Calculated properties

r2SCAN+rVV10 predicts that IrO3 [P42/mnm, no. 136] has a total magnetic moment per atom of 0.00 μB/atom.
DFT (r2SCAN) gives SrZrN2 [R-3m, no. 166] a total magnetic moment per atom of 0.00 μB/atom.
DFT (r2SCAN) predicts that ReB2-type RuB2 has a total magnetic moment per atom of 0.00 μB/atom.
r2SCAN+rVV10 gives ZnGe2P2 [P-4, no. 81] a total magnetic moment per atom of 0.00 μB/atom.